r²SCAN+D3 gives Sb15Se74.8S10.2 glass (at.%) (remark: a learned potential made the glass; the network and its density may be an artifact of the potential) an E_form of -0.001 eV/atom.